DFT results

compound	symmetry	method	result
tetragonal Sc-Nb-Al compound ScNb2Al4	I4/mmm	DFT-r2SCAN	unscreened Drude plasma energy 3.66 eV; smallest principal Drude plasma energy ħω_p 3.59 eV; energy of the lowest plasmon mode 16.59 eV; αs (opaque sample) 46 %; fraction of daylight transmitted by a 10-nm-thick film 24 %; spectral width of the hyperbolic regime 0.00 eV
rhombohedral Ba3CaY3Te8 (barium calcium yttrium telluride)	R-3m	r2SCAN+rVV10	absorptive part of the interband relative permittivity at 0.5 eV 0.57; absorptive part of the interband relative permittivity at 0.75 eV 0.12; absorptive part of the interband relative permittivity at 1 eV 1.1; absorptive part of the interband relative permittivity at 1.25 eV 0.33; absorptive part of the interband relative permittivity at 1.5 eV 0.13; absorptive part of the interband relative permittivity at 2 eV 0.46
rhombohedral Na4BiIn3S8 (sodium bismuth indium sulfide)	R-3m	DFT-r2SCAN	electric field gradient Vzz at Bi 2.33 ×10²¹ V/m²; bismuth electric field gradient (EFG) asymmetry parameter 0.00; magnitude of the Bi quadrupole coupling constant 23.8 MHz; position of the highest-frequency peak in the bismuth NQR spectrum 3.96 MHz; electric field gradient Vzz at In 1.39 ×10²¹ V/m²; indium electric field gradient (EFG) asymmetry parameter 0.93
WAl4	Cm	DFT-r2SCAN	calculated band gap 0.00 eV
orthorhombic CaScGaS4 (calcium scandium gallium sulfide)	Imma	DFT-HSE06	calculated band gap 1.05 eV
tetragonal Y-Ni-Pd-Ga compound Y2Ni3PdGa4	P-4m2	DFT-r2SCAN	450 nm reflectance 52 %; 550 nm reflectance 53 %; 633 nm reflectance 57 %; 650 nm reflectance 59 %
orthorhombic CuSc7S5 (copper scandium sulfide)	Cmcm	DFT-r2SCAN	Sc–S nearest-neighbor distance 2.54 Å; Cu–Sc nearest-neighbor distance 2.70 Å
monoclinic Cd2PtI8 (cadmium platinum iodide)	C2/m	r2SCAN+rVV10	hull distance 48 meV/atom; cohesive energy per atom 2.27 eV atom⁻¹; D_calc 5.65 g/cc; E_form (SOC) -0.399 eV atom⁻¹